Calculated properties

Q: What does ωB97M-V//r2SCAN+rVV10 give for the etch step (*N)SiF3 + HF(g) + HF(g) → *NH + HF(g) + SiF4(g) (HF breaking the last Si-N back bond, with a second HF as the proton's relay; once the site has reacted with 2 HF) on amorphous Si3N4 with 4.3 NH2 and 4.3 NH per nm² (at a site where one Si atom starts bonded to F at 1.58, F at 1.58, F at 1.58, N at 1.67 Å, 1.16 nm² cell) (remark: r2SCAN+rVV10 missed its lab check on barriers; a higher saddle may lie on the way; its edge-sharing tetrahedra may be unusually reactive; one patch of a glass that a learned potential made; one site of one small amorphous model; the surface is metastable, as it has a lower form)?
A: The E(TS) − E(adsorbed state) is 1.39 eV, the E<sub>TS</sub> relative to the separated reactants is -0.16 eV, the reverse barrier height referenced to the adsorbed products is 0.92 eV and the highest overall barrier between any state and a later state, with the desorption step counted is 1.45 eV.

Q: What does rev-vdW-DF2//r2SCAN+rVV10 give for the etch step *OH + *OH → *O + H2O(g) (H2O forming from OH and a neighbouring OH; once the site has reacted with 2 HF) on bare α-Al2O3(1-102) (1.22 nm² cell) (remark: not checked against measurements; the initial surface may have a lower form)?
A: The energy barrier is 1.54 eV.

Q: What does rev-vdW-DF2//r2SCAN+rVV10 give for the ligand transfer F* + SiHCl(CH3)2 → H* + SiFCl(CH3)2, which hands H to a top Al atom (originally bonded to 5 F) on α-AlF<sub>3</sub>(01-12), five-coordinated site (1.92 nm² cell) (remark: r2SCAN+rVV10 missed its lab check on barriers; a lower path may exist)?
A: The E(TS) − E(adsorbed state) is 2.00 eV, the E<sub>TS</sub> relative to the separated reactants is 1.07 eV and the reverse barrier height referenced to the adsorbed products is 0.10 eV.

Task: estimate the rev-vdW-DF2//r2SCAN+rVV10 result for the reaction F* + H* → HF(g) (recombinative desorption) at neighbouring atoms of two dimers in one row (Ge-F and Sn-H) on otherwise H-covered Ge(001)-2×1 (2.56 nm² cell) (remark: r2SCAN+rVV10 missed its lab check on barriers).
Answer: activation barrier 1.30 eV, E<sub>b</sub>,rev referenced to the adsorbed products 0.38 eV and energetic span δE, max(E<sub>j</sub> − E<sub>i</sub>) with state j after state i, desorption included 1.30 eV

Q: What does r2SCAN+rVV10 give for the reaction NH3(g) → NH2* + H* (dissociative adsorption) at the two atoms of one dimer (bare C and bare C) on 2×1-reconstructed diamond(001) surface, otherwise fully H-terminated (1.01 nm² cell) (remark: this method missed its lab check on barriers)?
A: The barrier height referenced to the adsorbed state is 0.55 eV, the TS energy vs. separated reactants is 0.32 eV and the E<sub>a</sub>,rev is 3.23 eV.

Q: What does r2SCAN+rVV10 give for the etch step (*O)3Si(NH2) + HF(g) + H2O(g) → (*O)3SiF + H2O(g) + NH3(g) (HF replacing NH2, with H2O as the proton's relay) on α-cristobalite SiO<sub>2</sub> (101) slab, NH<sub>2</sub> coverage 4.9 nm⁻² (1.63 nm² cell) (remark: this method missed its lab check on barriers; the surface is metastable, as it has a lower form)?
A: The E<sub>act</sub> (adsorbed reactants → TS) is 0.78 eV, the E<sub>TS</sub> (relative to separated reactants) is -0.59 eV, the reverse activation barrier with respect to the adsorbed final state is 1.03 eV and the maximum energy increase from any state to any later state along the reaction path, counting desorption is 0.90 eV.

Task: estimate the rev-vdW-DF2//r2SCAN+rVV10 result for the etch step (*Ge)2Ge(OH)2 + H2O(g) + NH3(g) → (*Ge)Ge(OH)3 + *GeH + NH3(g) (H2O breaking the Ge-Ge back bond, with NH3 as the proton's relay; once the site has reacted with 1 H2O) on H/Ge(100)-(2×1) with H-Ge-Ge-H dimers (1.28 nm² cell) (remark: r2SCAN+rVV10 missed its lab check on barriers; a barrierless path may exist; a higher saddle may lie on the way; the saddle covers only a later part of the step).
Answer: E<sub>act</sub> (adsorbed reactants → TS) 1.66 eV and E<sub>TS</sub> (relative to separated reactants) 0.68 eV

Task: estimate the r2SCAN+rVV10 result for the reaction N-AlMe(OiPr)* + NH2 → N-Al(NH2)(OiPr)* + Me (ligand's substitution by a radical; following N-H* + AlMe2(OiPr) → N-AlMe(OiPr)* + CH4; the grafted Al is bonded to one N and one NH2 of the surface) on AlN(10-10), with one NH2 on each top Al and one H on each top N (0.93 nm² cell) (remark: not checked against measurements).
Answer: barrier height referenced to the adsorbed state 1.18 eV, TS energy vs. separated reactants 0.77 eV and E<sub>b</sub>,rev referenced to the adsorbed products 2.24 eV

Task: estimate the HSE06-D3(BJ)//r2SCAN+rVV10 result for the etch step (*F)(*SbH)GaF2 → the surface without it + GaF3(g) (GaF3 leaving; once the site has reacted with 3 HF) on bare GaSb(110) surface (1.58 nm² cell) (remark: not checked against measurements; no saddle was found).
Answer: activation barrier 1.68 eV

Q: What does r2SCAN+rVV10 give for the etch step *OH + *OH → *O + H2O(g) (H2O forming from OH and a neighbouring OH; once the site has reacted with 2 HF) on pristine (010) facet of β-phase Ga<sub>2</sub>O<sub>3</sub> (1.37 nm² cell) (remark: not checked against measurements; a higher saddle may lie on the way; the initial surface may have a lower form; the saddle covers only a later part of the step; the surface is metastable, as it has a lower form)?
A: The energy barrier is 1.75 eV.

Q: What does ωB97M-V//r2SCAN+rVV10 give for the ligand transfer F* + Hhfac → hfac* + HF, which hands hfac to a top Ga atom (originally bonded to 3 N and 3 F) on GaN(0001) with three F for every four top Ga atoms (1.40 nm² cell) (remark: r2SCAN+rVV10 missed its lab check on barriers; a higher saddle may lie on the way; other bonds change too; the polar slab has an unscreened field)?
A: The E(TS) − E(adsorbed state) is 0.42 eV, the reverse barrier height referenced to the adsorbed products is 1.05 eV and the highest overall barrier between any state and a later state, with the desorption step counted is 1.34 eV.

Task: estimate the rev-vdW-DF2//r2SCAN+rVV10 result for the ligand transfer F* + Sn(acac)2 → acac* + SnF(acac), which hands acac to a top Sn atom (originally bonded to 6 F) on SnF4(001) (1.65 nm² cell) (remark: r2SCAN+rVV10 missed its lab check on barriers; a higher saddle may lie on the way; the saddle covers only a later part of the step).
Answer: activation energy from the initial state 0.19 eV, E<sub>TS</sub> relative to the separated reactants -1.48 eV and highest overall barrier between any state and a later state, with the desorption step counted 0.85 eV

Task: estimate the rev-vdW-DF2 on r2SCAN+rVV10 geometries result for the reaction Nb-O + H2 → Nb-H + H-O of one molecule with one Nb-O bond in amorphous Nb2O5 (at the bond with the lowest transition state found) (remark: barely checked against measurements; a learned potential made the glass; probably about 0.2 eV too low, to judge by coupled cluster on molecules; the search is unsure in glasses with a metal; reducing the cations instead may be far more favourable; the attacked bond doesn't fully break).
Answer: ΔE‡ relative to the molecule's lowest minimum beside the bond 0.63 eV

Task: estimate the HSE06-D3(BJ)//r2SCAN+rVV10 result for the etch step Cl2(g) → Cl (on 1 O) + Cl (on 1 W) (Cl2 breaking its Cl-Cl bond) on clean monoclinic WO<sub>3</sub>(001) surface (1.08 nm² cell) (remark: not checked against measurements).
Answer: E(TS) − E(adsorbed state) 1.81 eV, E<sub>TS</sub> relative to the separated reactants 1.32 eV, reverse reaction barrier 0.56 eV and max_(i<j) (E<sub>j</sub> − E<sub>i</sub>) along the reaction path 1.81 eV

Q: What does rev-vdW-DF2 on r2SCAN+rVV10 geometries give for the reaction Al-O + NH3 → Al-NH2 + H-O of one molecule with one Al-O bond in glassy Al<sub>3</sub>O<sub>3</sub>N (at one 1.86 Å bond picked as typical, with the attacked Al bonded to 5 O and 1 N, and the leaving O to 3 Al at angles of 129° and 140° to the bond) (remark: barely checked against measurements; a learned potential made the glass; other bonds change too; probably about 0.2 eV too low, to judge by coupled cluster on molecules; the search is unsure in glasses with a metal)?
A: The ΔE‡ relative to the molecule's lowest minimum beside the bond is 1.47 eV.

Task: estimate the RPBE//r2SCAN+rVV10 result for the etch step (*P)2(*PBr)GaBr → the surface without it + GaBr(g) (GaBr leaving; once the site has reacted with 1 Br2) on bare GaP(110) (1.25 nm² cell) (remark: not checked against measurements; a spin crossing wasn't calculated; a structure isn't fully relaxed; it's only for a move to another site; its electronic state is in doubt; the saddle may be that of another motion).
Answer: activation barrier 2.46 eV and reverse barrier height referenced to the adsorbed products 1.29 eV

Q: What does HSE06-D3(BJ)//r2SCAN+rVV10 with a CCSD(T) cluster correction give for the etch step (*Si)2SiCl2 + Cl(g) → (*Si)SiCl3 + *Si• (Cl• breaking the Si-Si back bond; once the site has reacted with 1 Cl2) on Si(111) whose top-layer Si atoms each carry one Cl (1.15 nm² cell) (remark: this method missed its lab check on barriers; an adsorbed atom starts beneath the surface; includes the strain of a crowded layer; semilocal DFT tends to lower or remove radicals' barriers)?
A: The E(TS) − E(adsorbed state) is 0.68 eV.

Task: estimate the r2SCAN+rVV10 result for the reaction O-H* + Zr(OMe)4 → O-Zr(OMe)3* + MeOH (first ligand exchange) on hydroxylated monoclinic ZrO<sub>2</sub>(-111), with 4.5 bridging OH per nm² (1.33 nm² cell) (remark: this method missed its lab check on barriers).
Answer: E<sub>act</sub> (adsorbed reactants → TS) 0.71 eV, energy of the transition state with respect to the infinitely separated reactants -3.39 eV, reverse activation barrier E<sub>a</sub>,r with respect to the adsorbed products 0.10 eV and overall barrier height including desorption, max(E<sub>j</sub> − E<sub>i</sub>) over all states i and later states j 1.28 eV

Q: What does HSE06-D3(BJ)//r2SCAN+rVV10 give for the ligand transfer F* + NbCl5 → Cl* + NbFCl4, which hands Cl to a top Al atom (originally bonded to 4 F and 2 O) on AlOF in the amorphous phase (1.39 nm² cell) (remark: r2SCAN+rVV10 missed its lab check on barriers; a higher saddle may lie on the way; a lower path may exist; one site of one small amorphous model; the barrier may be largely the molecule's release from another site; the starting site has a lower form)?
A: The E(TS) − E(adsorbed state) is 1.45 eV, the E<sub>TS</sub> relative to the separated reactants is -0.20 eV, the reverse barrier height referenced to the adsorbed products is 0.09 eV and the highest overall barrier between any state and a later state, with the desorption step counted is 1.70 eV.

Task: estimate the r2SCAN+rVV10 result for the reaction O-ZnCl* + H2O → O-Zn(OH)* + HCl (co-reactant's ligand exchange; following O-H* + ZnCl2 → O-ZnCl* + HCl; the grafted Zn is bonded to one O and one OH of the surface) on a-InGaZnO<sub>4</sub> at a surface coverage of 6.9 OH/nm² (1.16 nm² cell) (remark: this method missed its lab check on barriers; a lower path may exist; no saddle was found; one patch of a glass that a learned potential made).
Answer: E<sub>act</sub> (adsorbed reactants → TS) 2.49 eV

Q: What does RPBE//r2SCAN+rVV10 give for the reaction H* + H* → H2(g) (recombinative desorption) at two top atoms that face each other across a trough (In-H and Sb-H) on otherwise clean InSb(110) (1.80 nm² cell) (remark: r2SCAN+rVV10 missed its lab check on barriers)?
A: The activation barrier is 0.50 eV and the E<sub>b</sub>,rev referenced to the adsorbed products is 1.31 eV.

Task: estimate the RPBE//r2SCAN+rVV10 result for the reaction Me* + H* → CH4 (ligand's removal by adsorbed hydrogen; following CH4 → Me* + H*) on clean tantalum (110) surface (1.23 nm² cell) (remark: not checked against measurements).
Answer: activation barrier 1.83 eV and E<sub>b</sub>,rev referenced to the adsorbed products 1.02 eV

Q: What does rev-vdW-DF2//r2SCAN+rVV10 give for the ligand transfer Cl* + BBr3 → Br* + BClBr2, which hands Br to a top Cu atom (originally bonded to 3 Cl) on (110) CuCl surface (1.60 nm² cell) (remark: r2SCAN+rVV10 missed its lab check on barriers; the whole slab distorted, so it may not be the real surface)?
A: The E(TS) − E(adsorbed state) is 0.44 eV, the E<sub>TS</sub> relative to the separated reactants is -0.02 eV and the reverse barrier height referenced to an intermediate is 0.11 eV.

Task: estimate the rev-vdW-DF2//r2SCAN+rVV10 result for the reaction O-Ta(NMe2)4* + H2O → O-Ta(NMe2)3(OH)* + HNMe2 (co-reactant's ligand exchange; following O-H* + Ta(NMe2)5 → O-Ta(NMe2)4* + HNMe2; the grafted Ta is bonded to one O and one OH of the surface) on hydroxylated monoclinic HfO2(-111), with 2.3 terminal OH and 2.3 bridging OH per nm² (1.31 nm² cell) (remark: r2SCAN+rVV10 missed its lab check on barriers; a barrierless path may exist; the barrier may be largely the molecule's release from another site).
Answer: barrier height referenced to the adsorbed state 1.26 eV, TS energy vs. separated reactants 0.35 eV and E<sub>b</sub>,rev referenced to the adsorbed products 0.56 eV